Calculated properties

According to DFT-PBEsol, a (001) surface slab of AuIn (approximately 13 Å thick) has a lattice parameter a of 3.642 Å, a b-axis length of 10.65 Å, a ⟨d_NN⟩ of 2.796 Å and a z_max − z_min of the atomic positions of 10.76 Å.